DFT results

Compound; Space group; System; Theory; Remark; Result
otherwise clean Si(001)-2×1; -; reaction H* + H* → H2(g) (recombinative desorption) at facing atoms of two dimer rows (Si-H and Si-H), 2.36 nm² cell; HSE06-D3(BJ)//r²SCAN+rVV10; "r2SCAN+rVV10 missed its lab check on barriers; a bare dimer is flat rather than buckled in some state; a spin crossing wasn't calculated; a state with two lone dangling bonds may have a lower, spin-polarized form; its electronic state is in doubt"; "activation energy 2.54 eV; reverse barrier from the adsorbed products 0.49 eV"
tantalum-doped R3m InGaZnO4 with a dopant concentration of 3.1×10²¹ cm⁻³ (25% of the indium sites); -; crystal with Ga and Zn in separate layers, periodic array of neutral dopants, at the undoped r2SCAN lattice, no spin-orbit coupling; LAK on r²SCAN geometries; "not checked against measurements; one dopant per cell can't show mixed charge states"; free-electron density normalized to the dopant density (n/N_dop) 1
AlSc; Pm-3m; randomly located aluminum vacancy defects (V_Al), 6.1 per 100 lattice sites, or 12% of the Al sites; PBEsol; -; "calculated density 3.08 g/cc; volume change relative to the perfect crystal with the same number of lattice sites (uncertainty at least 0.5 percentage points) -1.7 %"
gas-phase reaction [ZnMe(OiPr)]2 → 2 ZnMe(OiPr); -; -; a collision-limit estimate on CCSD(T)//PBE0-D3(BJ); not checked against measurements; "log10 of the upper-bound first-order rate constant (s⁻¹) in the high-pressure limit at 200 °C 0.3; log10 of the upper-bound first-order rate constant (s⁻¹) in the high-pressure limit at 300 °C 3.7; log10 of the upper-bound first-order rate constant (s⁻¹) in the high-pressure limit at 400 °C 6.0"
free-standing (211) slab of antipolar orthorhombic (Pbca) Hf0.5Zr0.5O2 with 4 cation layers; -; indexed on a 10.0 × 5.2 × 5.1 Å cell, Hf and Zr in alternate planes, bare; r²SCAN+rVV10; not checked against measurements; "tensile surface stress along the 7.29 Å in-plane lattice vector (compression negative) 3.81 N/m; τ_⊥ (surface stress normal to the 7.29 Å cell edge, tension positive) 3.86 N/m; absolute off-diagonal component of the surface stress tensor, with one axis along the 7.29 Å cell edge 0.13 N/m"
gaseous RuF2(OH)⁺; -; cation of: difluoro(hydroxo)ruthenium; ωB97M-V//ωB97X-D3(BJ); -; spin multiplicity of the ground state 3
free-standing α-PbO2-type (Pbcn) TiO2(100) slab with 8 cation layers; -; indexed on a 4.5 × 5.5 × 4.9 Å cell, bare; one-shot HSE06 on r²SCAN+rVV10 orbitals and geometries; not checked against measurements; surface energy (mean of both faces) 1.3 J m-2
CH3C(CH3)NCCH adsorbed on CoSi(100) exposing both Co and Si atoms; -; -; r²SCAN+rVV10//rev-vdW-DF2; "the same calculation in rev-vdW-DF2 missed its lab check; the slab's lower magnetic state isn't used"; "adsorption energy, with more negative values meaning stronger binding -2.85 eV; formation energy relative to CH4(g), NH3(g) and H2(g) 5.94 eV"
an O vacancy with added H near the interface of amorphous Al2O3 on amorphous In3GaZn2O8; -; 2.6 Å into the amorphous In3GaZn2O8 from interface 1; r2SCAN; "one site in one model; the passivant doesn't stay bonded at the defect; not checked against measurements"; binding energy of H relative to a free H atom (positive if bound), charge state +1 before and after binding 3.27 eV
amorphous In-Ga-Zn oxide (In:Ga:Zn = 2:1:1); -; O atom (bonded to 3 In and 1 Zn at 1.97 to 2.26 Å), defect-free, quenched sample 2; LAK on r²SCAN geometries; "such values missed their lab check; a learned potential made the glass"; C_Q(¹⁷O) -1.38 MHz
WZ-ZnO(10-10) (clean surface + 6.0 H_ads per nm²); -; reaction H(g) → H(surface), 1.34 nm² cell; RPBE//r²SCAN+rVV10; not checked against measurements; mean reaction energy between zero coverage and this coverage -2.46 eV
(101) surface of α-cristobalite SiO2 with a single-silanol density of 4.9 nm⁻²; -; "Sn atom (in C6H18N3O3Sn; bonded to 3 N, and to O of the surface) of the adsorbed product of the step O-Sn(NMe2)3* + O3 → O-Sn(NMe2)2(NMeCH2-OOOH)* (earlier: Sn(NMe2)4 binds at O-H and loses NMe2 as HNMe2), coverage 0.61 per nm²"; HSE06 ΔSCF on r²SCAN+rVV10 geometries; "not checked against measurements; the product may have lower forms"; core-level Sn 3d5/2 binding-energy shift (relative to Sn bonded to 4 N in gaseous Sn(NMe2)4) 1.38 eV
Ru; Fm-3m; Ni on Ru's site at the intrinsic stacking fault on (111); PBEsol on r²SCAN geometries; not checked against measurements; "E_seg at the site nearest the fault plane, negative for binding 0.207 eV; segregation energy at the lowest-energy site near the fault (negative = bound) -0.033 eV"
MoO2(ads) → MoO(ads) + O(ads) on Mo(321) at a Si precoverage of 16.2 nm⁻²; -; 1.11 nm² cell; r²SCAN+rVV10//rev-vdW-DF2; "the same calculation in rev-vdW-DF2 missed its lab check on clean surfaces' barriers; the barrier may be far too high, as the path may not begin at the reactant's lowest pose; the saddle has no imaginary mode on a rigid slab"; "reverse activation barrier from the separately adsorbed products 1.64 eV; ΔE_a,app (covered − clean), with gas-phase reference states 2.27 eV"
gas-phase reaction SbH2(NH2) → SbH2 + NH2; -; -; r²SCAN-D4//PBE0-D3(BJ); not checked against measurements; bond dissociation enthalpy at 298 K 237.5 kJ mol⁻¹
the gas-phase dissociation SiS⁻ → Si⁻ + S; -; -; ωB97M-V//ωB97X-D3(BJ); not checked against measurements; ΔE of dissociation at 0 K 5.52 eV
Lu-doped wurtzite AlN with Lu on 8.33% of cation sites; -; (0001) film at -2% biaxial strain, one quasi-random Al44Lu4N48 cell; LDA; the same calculation in r2SCAN+rVV10 missed its lab check; "basal-plane high-frequency permittivity ε_∞,11, 3 ∥ c 4.69; ε_∞ parallel to c 4.93"
amorphous In-Ga-Zn oxide (In:Ga:Zn = 3:1:2); -; "In atom (neighbours O at 2.04, 2.07, 2.07, 2.19 and 2.39 Å; nearest metal Ga at 2.89 Å; 4.41 Å from the defect) at an O vacancy holding two H (charge +1; as two H on metals; the missing O was bonded to 2 In, 1 Ga and 1 Zn; nearest metals In at 2.1 Å, In at 2.1 Å, Ga at 2.3 Å, Zn at 2.8 Å and Ga at 3.3 Å)"; HSE06 on r²SCAN geometries; "a learned potential made the glass; this form is never the stable one in HSE06"; "s contribution to the local spin moment in the PAW sphere 0.002 electrons; p-electron spin moment of the atom within its PAW sphere 0.004 electrons; l = 2 spin population in the atom's PAW augmentation sphere 0.001 electrons"
low-density non-crystalline InGaZnO4 (mass density 5.53 g/cm³); -; "O atom (bonded to 3 In; 2.90 Å from the defect) at an O vacancy (charge +2; the missing O was bonded to 3 In and 1 Ga; nearest metals Ga at 2.1 Å, In at 2.3 Å, In at 2.6 Å, In at 2.6 Å and Ga at 3.3 Å)"; r2SCAN; "such values missed their lab check; a learned potential made the glass; includes a lasting rearrangement of the glass"; "C_Q(¹⁷O) 3.96 MHz; electric field gradient asymmetry parameter 0.59"
gaseous SiH3Me; -; name: methylsilane; B2GP-PLYP-D3(BJ)//ωB97X-D3(BJ); not checked against measurements; "IP_vert 11.65 eV; adiabatic ionization potential 10.35 eV"
MgF2(110) surface; -; reaction MgBr2* → Mg vacancy + MgBr2(g) at a top Mg atom (originally bonded to 5 F), 1.58 nm² cell; ωB97M-V//r²SCAN+rVV10; "not checked against measurements; a state may be metastable"; energy cost of releasing the etch product from the surface into the gas phase 4.17 eV
calcium-doped HfO2, monoclinic P21/c polymorph, 6.25% cation-site substitution, 3.12% of O sites vacant as compensation; -; stress-free, one quasi-random Hf30Ca2O62 cell; HSE06; not checked against measurements; calculated E_g (counting any defect levels) 5.2 eV
the gas-phase reaction Co(thd)3 → Co(thd)2 + thd; -; thd: 2,2,6,6-tetramethyl-3,5-heptanedionato; a collision-limit estimate on ωB97M-V//PBE0-D3(BJ); "not checked against measurements; the functionals disagree widely"; "log10 of the upper-bound first-order rate constant (s⁻¹) in the high-pressure limit at 200 °C -0.8; log10 of the upper-bound first-order rate constant (s⁻¹) in the high-pressure limit at 300 °C 3.5; log10 of the upper-bound first-order rate constant (s⁻¹) in the high-pressure limit at 400 °C 6.5"
β-trisilicon tetranitride; P6_3/m; aluminum-for-silicon substitution (Al(Si)), charge -1, no free-carrier scattering, 1e20 defects/cm³, averaged over directions; HSE06 (partly with r²SCAN force constants) + T-matrix and Boltzmann transport; "the same calculation in r2SCAN missed its lab check on dopants that give free carriers; the defect's scattering is probably a little low; this method makes the pure crystal's conductivity far too high"; "200 K lattice thermal conductivity 267 W/mK; 400 K lattice thermal conductivity 115 W/mK; 600 K lattice thermal conductivity 72.4 W/mK"
regular Si-O bonding site near the all-amorphous interface of SiO2 on InGaZnO4; -; 0.4 Å into the amorphous InGaZnO4 from interface 1, total charge 0, reaction: among the atoms of Si-O + a free H atom, a step that breaks In-O, In-O and Zn-O and forms In-O, Zn-O, Zn-O and O-H; HSE06; "one path at one site in one model; a more direct path may be much lower; not checked against measurements"; energy of the transition state relative to the neutral site alone and a free H atom 0.75 eV
zinc-blende Si0.5Ge0.5; F-43m; boron-for-germanium substitution paired with a silicon monovacancy (B(Ge)–V(Si)), an ordered alloy, charge 0, spin 1/2, about Cs symmetry, nucleus: Ge with 3 Si at 2.41 to 2.48 Å, 3.69 Å from the atom with the most spin, mean of 2 alike; DD-PBE0 on HSE06 geometries; "rough, as it's sensitive to the k-mesh; the isotropic part lacks core polarization"; "isotropic hyperfine coupling A_iso of the ⁷³Ge nucleus -32.4 MHz; ⁷³Ge dipolar hyperfine constant T (A∥ = a_iso + 2T) -2.01 MHz"
Ir; Fm-3m; free-standing 0.63 nm diameter [110] nanowire, 6 atoms per repeat; r2SCAN; "this method missed its lab check on elements' work functions; the relaxation wasn't fully converged; magnetic here, unlike the bulk, perhaps spuriously"; workfunction ϕ 5.15 eV
thermal ALD of RuAl on Al-terminated RuAl(100) using RuF5 and then Al(CH3)3; -; doses: 10 Pa for 2 s then 100 Pa for 10 s, with 5 s purges; a mean-field microkinetic model on r²SCAN+rVV10//rev-vdW-DF2 (worse than guessing on published processes); "this model missed its lab check; saturation is unsure, as dense layers rebuild the surface; no growth of RuAl, with solid AlF3 favoured; that may be false, as this functional puts deposition too far uphill"; "net growth per cycle (GPC) of Al at 100 °C 0.00 atoms/nm²; net growth per cycle (GPC) of Ru at 100 °C 0.00 atoms/nm²"
gas-phase dissociative electron attachment e⁻ + AuMe3 → AuMe2 + CH3⁻; -; -; B2GP-PLYP-D3(BJ)//ωB97X-D3(BJ); not checked against measurements; thermochemical threshold at 0 K 1.75 eV
LiS2Sn; R-3m; r2SCAN structure; PBEsol; the lattice has imaginary phonons at 295 K in one or more functionals; v_F (Fermi-surface average) 5.32 ×10⁵ m/s
the reaction Rh(acac)3* + O* → Rh(CH3C(O)CHC(CH2)O)(acac)2* + OH* on Rh(211); -; acac: acetylacetonate; harmonic transition-state theory on RPBE//rev-vdW-DF2; -; "log10 of the forward rate constant in s⁻¹ at 200 °C, per site at unit coverages -11.2; log10 of the forward rate constant in s⁻¹ at 300 °C, per site at unit coverages -7.2; log10 of the forward rate constant in s⁻¹ at 400 °C, per site at unit coverages -4.4; base-10 logarithm of the per-site reverse rate constant in s⁻¹ at 300 °C and unit coverages -9.2"
the gas-phase reaction PMe2F → PMe2 + F; -; -; PBE0-D3(BJ); -; "bond dissociation enthalpy at 298 K 482.4 kJ mol⁻¹; ΔS_rxn at 298 K and 1 bar 139 J/(mol K)"